With PBEsol0, we obtain for a neutral Al-on-As antisite (AlAs) in Al4InAsSb4 (No. 160) (calculated in a cell of 70 atoms) a largest on-site spin moment of 0.122 μ_B.
Calculations on CuCd2P2O8 (No. 2) with HISS yield a largest on-site spin moment of 0.801 μ_B.
With r²SCAN, we obtain for the (10-10) surface of Fe3Co2Pt (P-3m1) (7.0 Å film) (remark: doubtful: the result may have an error that comes from the set-up or the analysis) a largest on-site spin moment of 3.309 μ_B.
Calculations on a WMnAl2O8(100) slab (No. 65) (slab thickness = 9.3 Å) with GGA-PBEsol yield a largest on-site spin moment of 3.086 μ_B.